First-principles data

(101) surface of α-cristobalite SiO2 with 4.9 Q³ silanols/nm², band of the Si-O stretch of O bonded to Hf and Si (mixed with the Hf-O stretch of O bonded to Hf and Si; one mode per cell) at the reacting site after the step O-HfCl3* + H2O2 → O-HfCl2(OOH)* + HCl (earlier: HfCl4 binds at O-H and loses Cl as HCl), in-plane cell area of 1.6 nm²; rev-vdW-DF2 (remark: not checked against measurements; the product may have lower forms); IR intensity per cell with the field normal to the surface: 340 km/mol
OH-terminated Si(111) (one OH per surface Si atom), band of the O-H stretch of weakly hydrogen-bonded OH bonded to Si (one mode per cell) at the reacting site after the step O-H* + MoO2Cl2 → O-MoO2Cl* + HCl, in-plane cell area of 1.2 nm²; r2SCAN+rVV10 (remark: not checked against measurements; an idealized termination; the product may have lower forms); IR intensity per cell with the field normal to the surface: 23 km/mol